formula & space group & system & method & remark & result \\
\hline
MgGeAs2 & I-42d & bands: hse06, direction: fastest, kelvin: 300, field: 100, length: 50, height: 0.55 & ensemble Monte Carlo (on r2SCAN's valleys corrected by HSE06, with an input set by hand) & with an input chosen by hand & electron ⟨v⟩ over the first 50 nm travelled at F = 100 kV/cm 4.07 10⁷ cm/s; MC-simulated electron mobility μn along the applied field 3400 cm²/Vs \\
Cd4Te3Se & Pmm2 & - & ensemble Monte Carlo (on r2SCAN's valleys corrected by HSE06) & - & electron ⟨v⟩ over the first 50 nm travelled at F = 100 kV/cm 3.99 10⁷ cm/s; electron drift velocity vd at E = 100 kV/cm 0.51 10⁷ cm/s \\
ZnAlAsS & R3m, no. 160 & bands: hse06, direction: fastest, kelvin: 300, field: 100, length: 50 & ensemble Monte Carlo (on r2SCAN's valleys corrected by HSE06) & - & electron ⟨v⟩ over the first 50 nm travelled at F = 100 kV/cm 2.35 10⁷ cm/s; MC-simulated electron mobility μn along the applied field 680 cm²/Vs \\
CuHg2AlS4 & I-4 & - & ensemble Monte Carlo (on r2SCAN's valleys corrected by HSE06) & - & electron ⟨v⟩ over the first 50 nm travelled at F = 100 kV/cm 2.70 10⁷ cm/s; electron drift velocity vd at E = 100 kV/cm 1.16 10⁷ cm/s \\
MgZn2S3 & Cmc21, no. 36 & bands: hse06, direction: fastest, kelvin: 300, field: 100, length: 50, mass: 0.22, screening: 0.09 & ensemble Monte Carlo (on r2SCAN's valleys corrected by HSE06, with an input set by hand) & with an input chosen by hand & electron ⟨v⟩ over the first 50 nm travelled at F = 100 kV/cm 1.497 10⁷ cm/s; MC-simulated electron mobility μn along the applied field 310 cm²/Vs \\
SrZn2O3 & Cmc21, no. 36 & bands: hse06, direction: fastest, kelvin: 300, field: 100, length: 50, height: 1.37 & ensemble Monte Carlo (on r2SCAN's valleys corrected by HSE06, with an input set by hand) & with an input chosen by hand & electron ⟨v⟩ over the first 50 nm travelled at F = 100 kV/cm 0.93 10⁷ cm/s; MC-simulated electron mobility μn along the applied field 160 cm²/Vs \\
In3AlP4 & P-43m & - & ensemble Monte Carlo (on r2SCAN's valleys corrected by HSE06) & - & electron ⟨v⟩ over the first 50 nm travelled at F = 100 kV/cm 3.03 10⁷ cm/s; electron drift velocity vd at E = 100 kV/cm 0.95 10⁷ cm/s \\
Hg2ZnS3 & Cmc21, no. 36 & bands: hse06, direction: fastest, kelvin: 300, field: 100, length: 50, deformation: 3 & ensemble Monte Carlo (on r2SCAN's valleys corrected by HSE06, with an input set by hand) & with an input chosen by hand & electron ⟨v⟩ over the first 50 nm travelled at F = 100 kV/cm 2.91 10⁷ cm/s; MC-simulated electron mobility μn along the applied field 750 cm²/Vs \\
Ca2CdSe3 & Cc, no. 9 & bands: hse06, direction: fastest, kelvin: 300, field: 100, length: 50, alpha: 1.8 & ensemble Monte Carlo (on r2SCAN's valleys corrected by HSE06, with an input set by hand) & with an input chosen by hand & electron ⟨v⟩ over the first 50 nm travelled at F = 100 kV/cm 0.962 10⁷ cm/s; MC-simulated electron mobility μn along the applied field 140 cm²/Vs \\